Simulation summary

Calculations on Ag3Co3Cu [Cm] with r2SCAN meta-GGA yield a mean distance from the Ag site to its 12 nearest neighbours of 2.769 Å.
Calculations on Ag2Fe4Pt3 [C2/m] with DFT (PBEsol) yield a mean distance from the Ag site to its 12 nearest neighbours of 2.710 Å.
With r2SCAN meta-GGA, we obtain for Ag2CuNi3Sn2 [Pm] a mean distance from the Ag site to its 12 nearest neighbours of 2.774 Å.